| crystal | space group | functional | result |
|---|---|---|---|
| InAuZn₂O₄ | P6₃/mmc, #194 | r²SCAN | volumetric mass density 7.96 g/cm3; energy relative to competing phases 3 meV per atom; cohesive energy 3.93 eV atom⁻¹ |
| HfMnN₂ | P3m1, #156 | r2SCAN+U, by a search for non-collinear orders | total magnetic moment allowing for noncollinear order 0.00 μB per formula unit |
| Ni2Te3O8 | C2/c | r2SCAN+U | volumetric mass density 5.64 g/cm3; energy relative to competing phases -19 meV per atom |
| Fe₅CrTi₆N₂ | R3̄m, #166 | r²SCAN | volumetric mass density 6.18 g/cm3; energy relative to competing phases 52 meV per atom; cohesive energy 5.28 eV atom⁻¹; DOS(EF) 0.38 per eV per atom |